Calculated properties

compound & system & method & O-H bond length in the transition state (breaking bond) [Å] & d(O–H) at the transition state for the incipient bond [Å] & magnitude of the TS imaginary frequency with the slab atoms held fixed [cm^-1] & q_Bader(ads) at the TS [e] & ΔZPE‡ (forward) [eV] \\
\hline
surface reaction of acac ligands with adsorbed CH3OH to adsorbed Hacac and CH3O on Rh(211) & Hacac: acetylacetone (enol), acac: acetylacetonate & rev-vdW-DF2 & 1.29 & 1.15 & 407 & -0.69 & -0.10 \\